Compound	Symmetry	lab value	Functional	Static dielectric constant κ
MgAl₂SiN₄	I4̄2m	-	r²SCAN	8.1
SiNCl	Pca2₁	-	r²SCAN	4.3
BaZn2O3	Immm	-	r²SCANh	23.1
Mg₂InPN₄	Pmn2₁	-	r²SCAN	9.1
sodium nitrite	Imm2	static permittivity = 8	r²SCAN	4.5
CuNiV₄O₁₂	P1̄	-	r²SCAN+U, with HSE06's ε∞	13.2
CdInAlSe₄	I4̄	-	r²SCANh	9.0
Bi₂₄Nb₂O₄₁	P222	-	r²SCAN	55.4